Simulation summary

Formula & Case & Theory & Remark & Result \\
\hline
amorphous Ga-Zn oxide (Ga:Zn = 1:5) & metal with a share of the trapped electrons at interstitial H (charge -1; with two electrons trapped on metals) & LAK on r²SCAN geometries & such values missed their lab check; a learned potential made the glass; most sites may ionize in a larger cell; most sites include a lasting rearrangement of the glass; most sites are probably less stable than at charge +1 & magnitude of the ⁶⁷Zn quadrupole coupling constant C_Q, averaged over 42 sites where the metal is Zn 25.4 MHz; unsigned ⁶⁷Zn QCC (C_Q), min. over 42 Zn sites 5.7 MHz; ⁶⁷Zn NMR quadrupolar coupling magnitude abs(C_Q), highest of 42 Zn sites 43.2 MHz; ⁶⁷Zn NQCC (C_Q) magnitude scatter (1σ, N = 42 Zn sites) 9.7 MHz; size of the quadrupole coupling C_Q of ⁶⁷Zn, mean over the 9 sites where it's bonded to 2 O 39.4 MHz; size of the quadrupole coupling C_Q of ⁶⁷Zn, mean over the 33 sites where it's bonded to 3 O 21.5 MHz \\
amorphous Ga-Zn-O with Ga:Zn = 1:1 & metal with a share of the trapped electrons at an O vacancy (charge 0) & LAK on r²SCAN geometries & such values missed their lab check; a learned potential made the glass; some sites include a lasting rearrangement of the glass & magnitude of the ⁶⁷Zn quadrupole coupling constant C_Q, averaged over 21 sites where the metal is Zn 26.8 MHz; unsigned ⁶⁷Zn QCC (C_Q), min. over 21 Zn sites 14.8 MHz; ⁶⁷Zn NMR quadrupolar coupling magnitude abs(C_Q), highest of 21 Zn sites 53.3 MHz; ⁶⁷Zn NQCC (C_Q) magnitude scatter (1σ, N = 21 Zn sites) 10.0 MHz; size of the quadrupole coupling C_Q of ⁶⁷Zn, mean over the 5 sites where it's bonded to 2 O 41.0 MHz; size of the quadrupole coupling C_Q of ⁶⁷Zn, mean over the 16 sites where it's bonded to 3 O 22.4 MHz \\
amorphous In-Ga-Zn-O (In:Ga:Zn = 2:3:1) & metal atom (of those within 4 Å) whose 1s level changes most at an O vacancy (charge +2) & LAK on r²SCAN geometries & such values missed their lab check; a learned potential made the glass; some sites include a lasting rearrangement of the glass & magnitude of the ⁶⁷Zn quadrupole coupling constant C_Q, averaged over 4 sites where the metal is Zn 23.1 MHz; unsigned ⁶⁷Zn QCC (C_Q), min. over 4 Zn sites 17.6 MHz; ⁶⁷Zn NMR quadrupolar coupling magnitude abs(C_Q), highest of 4 Zn sites 27.1 MHz; ⁶⁷Zn NQCC (C_Q) magnitude scatter (1σ, N = 4 Zn sites) 4.2 MHz; mean absolute ⁷¹Ga quadrupolar coupling constant C_Q over 18 sites where that atom is Ga 24.3 MHz; magnitude of the weakest ⁷¹Ga NMR quadrupolar coupling C_Q among 18 such Ga sites 6.2 MHz \\